Computed values

[r²SCAN] Zn₃SeTe₂ (No. 156): theoretical minimum direct band gap = 1.097 eV
[r²SCAN] barium gold oxide (BaAu₂O₂) (No. 141): crystal density = 9.773 g/cm³, average nearest-neighbor distance = 2.148 Å, length of lattice vector a = 6.005 Å, lattice constant c = 10.62 Å, average nearest-neighbor distance at the 2-coordinate Au site = 2.032 Å
[GGA-PBEsol] GaNaSe₂O₈ (No. 12), on the lattice of AgGaSe2O8: lowest optical phonon frequency at Γ (imaginary shown as negative) = 65.24 1/cm, direction-averaged optical dielectric constant = 3.057, direction-averaged n(0) = 1.748
[r²SCAN+rVV10] titanium tin sulfide (TiSnS₄) (No. 82): harmonic mean of the directional hole effective masses = 0.928 m0
[r²SCAN] In₂TeS₅ (No. 1): electron effective mass m* = 1.04 m0
[PBEsol+SOC] MnFePdGa (F-43m): density of states N(E) averaged over approximately EF ± 0.2 eV = 0.567 states/eV per atom, maximum spin magnetic moment on a single atom = 3.037 μ_B, largest single-atom μ_orb (magnitude) = 0.019 μ_B
[r²SCAN+D3(BJ)] aluminum sulfide (No. 12): average nearest-neighbor distance at the 4-coordinate Al site = 2.258 Å
[PET-OMAD-S (machine-learned potential)] In₃BN₂SbP (No. 8): ΔEf = 0.08 eV/atom
[HISS] intermetallic ZnIn₂ (No. 65): theoretical band gap = 0.00 eV
[rVV10] mercury tin selenide (HgSnSe) (No. 67), +2% biaxial strain in the (001) plane: mean atomic volume = 29.5 A^3/atom
[vdW-DF2] RuTi₃CN₃ (No. 99): ΔEf = -0.97 eV/atom
[r²SCAN+SOC] L12 InPt₃ (No. 221), +3.6% uniaxial strain along [001]: density of states N(E) averaged over approximately EF ± 0.2 eV = 0.703 states/eV per atom, average Fermi velocity = 3.497 10⁵ m/s, stress along the uniaxial loading direction (positive for tension) = 5.466 GPa